DFT results

formula	space group	method	result
Sr-Zn-Ga compound Sr3Zn2Ga	#123	r²SCAN	unscreened plasma frequency 4.49 eV; rms electron group velocity at EF 6.19 ×10⁵ m/s; ρλ 16.5 ×10⁻¹⁶ Ω m²; ħω_p,min 3.97 eV; max. plasma freq. 4.73 eV; product of resistivity and electron mean free path along the most favourable axis 14.3 ×10⁻¹⁶ Ω m²
scandium manganese phosphide ScMn6P4	#187	r²SCAN	magnetization M 0.00 μB per atom
Sr-Pt-Al compound Sr4Pt9Al13	#187	r²SCAN	average QTAIM atomic volume of Sr 17.6 Å^3; average QTAIM atomic volume of Pt 34.5 Å^3; average QTAIM atomic volume of Al 8.1 Å^3
LaNiIrSnP	#129	r²SCAN	real part of the dielectric function at 633 nm 0.51; imaginary part of the dielectric constant at a wavelength of 633 nm 16